Ti4TaNbRu6 in Amm2
functional: PW91
remark: doubtful: it includes the strain energy of another functional's geometry
energy of mixing from Ti2TaRu3 and Ti2NbRu3 in the Cmmm structure: -0.445 meV/atom